Calculated properties

formula  symmetry  case  theory  remark  q<sub>min</sub> (lowest stable charge state) [e]
B-Nb2O5  C2/c  interstitial W  HSE06 hybrid DFT  a lower state may be missing; a further charge may be stable; this method missed its lab check  0.00
α-TeO2  P41212  interstitial Ag  HSE06 hybrid DFT  a lower state may be missing; this method missed its lab check  -1
3R-MoS<sub>2</sub>  -  Bi replacing Mo  DD-RSH-CAM  a charge may not be stable; this method missed its lab check  -2
tetragonal ZrSiO<sub>4</sub>  I4<sub>1</sub>/amd  Ce replacing Si  HSE06 hybrid DFT  a charge may not be stable; not checked against measurements  -3
cubic indium aluminum phosphide InAl<sub>3</sub>P<sub>4</sub>  P-43m  Pt replacing In, alloy with ordered site occupancies  r2SCAN with HSE06 band edges  -  -2
cubic magnesium zinc selenide MgZn<sub>3</sub>Se<sub>4</sub>  P-43m  C replacing Mg, alloy with ordered site occupancies  HSE06 hybrid DFT  a charge may not be stable  -2
cubic magnesium zinc selenide MgZn<sub>7</sub>Se<sub>8</sub>  F-43m  interstitial B, alloy with ordered site occupancies  HSE06 hybrid DFT  a lower state may be missing; this method missed its lab check  -1
AlSb  F-43m  Ca on Al's site  DD-RSH-CAM  this method missed its lab check  -1
cubic Al<sub>4</sub>Sb<sub>3</sub>As  P-43m  interstitial P, alloy with ordered site occupancies  DD-RSH-CAM  a lower state may be missing; a further charge may be stable; this method missed its lab check  -1
cubic gallium aluminum phosphide Ga<sub>3</sub>AlP<sub>4</sub>  P-43m  Ta replacing Al, alloy with ordered site occupancies  DD-RSH-CAM  a charge may not be stable  -1
orthorhombic Si<sub>2</sub>CN<sub>4</sub>  Aea2  Ir replacing Si  HSE06 hybrid DFT  the carriers may be the host's own; a charge may not be stable  -4
orthorhombic Sb<sub>2</sub>S<sub>3</sub>  -  Cr replacing Sb, Wyckoff position 4c, coordinated by 5 S at an average distance of 2.70 Å  HSE06 hybrid DFT  a charge may not be stable; this method missed its lab check  -3